Computed values

[GFN1-xTB (tight binding)] 3R-WS2 [No. 160], uniaxial strain ∥ [11-20]: +1.6%: strain-induced change in total energy = 2.539 meV/atom, uniaxial tensile stress (negative in compression) = 2.935 GPa
[bond-order (force field)] CdZnTe2 [No. 156], uniaxial strain ∥ [11-20]: -1%: strain-induced change in total energy = 0.268 meV/atom, uniaxial tensile stress (negative in compression) = -0.332 GPa
[PET-OMAD-S (machine-learned potential)] Zn2SeTe [No. 156], -1% biaxial strain parallel to (10-10): strain-induced change in total energy = 1.548 meV/atom, direction-averaged in-plane stress σip (positive for tension) = -1.000 GPa
[SevenNet-0 (machine-learned potential)] stannite-type Cu2ZnSnSe4, -0.8% biaxial strain parallel to (001): strain-induced change in total energy = 0.483 meV/atom, direction-averaged in-plane stress σip (positive for tension) = -0.412 GPa
[PET-MAD-S 1.6 (machine-learned potential)] Ga2AlAs2Sb [Imm2], +2.25% uniaxial strain along [100]: strain-induced change in total energy = 3.765 meV/atom, uniaxial tensile stress (negative in compression) = 2.135 GPa
[DFT (PBEsol)] InAl3N4 [No. 156], uniaxial strain ∥ [0001]: -3.6%: strain-induced change in total energy = 13.60 meV/atom, uniaxial tensile stress (negative in compression) = -9.798 GPa
[DFT-LDA] CuAlCl2Br2 [No. 8], under uniaxial strain of +2% in the [010] direction, other dimensions fixed: strain-induced change in total energy = 2.364 meV/atom, uniaxial tensile stress (negative in compression) = 1.689 GPa
[DFT (PBE)] GeSc2Se2Te2 [No. 44], uniaxial strain ∥ [001]: -3%: strain-induced change in total energy = 8.211 meV/atom, uniaxial tensile stress (negative in compression) = -3.510 GPa